DFT results

r2SCAN+SOC run on TaSiSb in P4/nmm finished: average volume per atom = 18 A^3/atom
WC run on Li4ZrS4 in I-42m finished: average volume per atom = 22 A^3/atom
PBEsol run on NbGaBr6 in R-3 finished: average volume per atom = 29 A^3/atom
r2SCAN+SOC run on Ti2SiC MAX phase finished: average volume per atom = 13 A^3/atom